Calculated properties

With HSE, we obtain for Nb2O10TaV [Pm] (remark: doubtful: it includes the strain energy of another functional's geometry) an energy of mixing from TaNbO5 and VNbO5 in the P2/m structure of 2.725 meV/atom.